Calculated properties

- W(110) (clean surface), surface W atom (bonded to H and 10 W, and to C of the adsorbate; level with the adsorbate-free surface's top heavy atom) beside reacted SiH(NMe2)3 (split into C6H18N3Si (on W) and H (on W)), coverage 0.88 per nm²: r2SCAN ΔSCF on r2SCAN+rVV10 geometries (remark: its lab check passed, but had no case like this; other products may be lower) tungsten 4f7/2 electron binding energy below the Fermi level after calibration against a single experimental peak 31.34 eV, W 4f7/2 BE shift from the substrate signal -0.05 eV, W 4f7/2 core-level shift excluding final-state screening, relative to the same line of the substrate 0.05 eV, final-state contribution to the W 4f7/2 core-level shift relative to the substrate peak -0.10 eV